Q: What does a search for hops corrected in HSE06 (with a learned potential, which alone relaxed some or all structures) give for In2O3 [Pbcn] (ion: Ag, by: interstitial, directions: 1)?
A: The HSE06 diffusion barrier for interstitial silver along the most favourable path is 0.25 eV.